According to r2SCAN+SOC, RbKAl2Cl8 in R-3 has a spin-orbit-induced spin splitting in the valence band of 0.00 meV, an α (VB spin splitting) of 0.00 eV Å, a magnitude of the conduction-band spin splitting of 0.00 meV and a conduction-band spin-splitting coefficient α of 0.00 eV Å.

According to r2SCAN+SOC, RbAg2VS4 in Ama2 has a spin-orbit-induced spin splitting in the valence band of 12 meV and a magnitude of the conduction-band spin splitting of 0.00 meV.

At the r2SCAN+SOC level, orthorhombic Li$_2$AgCuBr$_4$ in Pmn2$_1$ shows a spin-orbit-induced spin splitting in the valence band of 0.00 meV, an α (VB spin splitting) of 0.08 eV Å and a magnitude of the conduction-band spin splitting of 0.00 meV.

At the r2SCAN+SOC level, monoclinic LiTlIn$_2$I$_4$ in P2/m shows a spin-orbit-induced spin splitting in the valence band of 0.00 meV, an α (VB spin splitting) of 0.00 eV Å, a magnitude of the conduction-band spin splitting of 0.00 meV and a conduction-band spin-splitting coefficient α of 0.00 eV Å.

At the r2SCAN+SOC level, orthorhombic AlNbO$_4$ (aluminum niobate) in Pbcn shows a spin-orbit-induced spin splitting in the valence band of 0.00 meV, an α (VB spin splitting) of 0.00 eV Å, a magnitude of the conduction-band spin splitting of 0.00 meV and a conduction-band spin-splitting coefficient α of 0.00 eV Å.

According to r2SCAN+SOC, orthorhombic LiTl$_2$CuS$_2$ in Ibam has a spin-orbit-induced spin splitting in the valence band of 0.00 meV, an α (VB spin splitting) of 0.00 eV Å, a magnitude of the conduction-band spin splitting of 0.00 meV and a conduction-band spin-splitting coefficient α of 0.00 eV Å.

According to r2SCAN+SOC, monoclinic CsSbS$_2$ in P2$_1$/c has a spin-orbit-induced spin splitting in the valence band of 0.00 meV, an α (VB spin splitting) of 0.00 eV Å, a magnitude of the conduction-band spin splitting of 0.00 meV and a conduction-band spin-splitting coefficient α of 0.00 eV Å.

At the r2SCAN+SOC level, AuAsO4 in C2/c shows a spin-orbit-induced spin splitting in the valence band of 0.00 meV, an α (VB spin splitting) of 0.00 eV Å, a magnitude of the conduction-band spin splitting of 0.00 meV and a conduction-band spin-splitting coefficient α of 0.00 eV Å.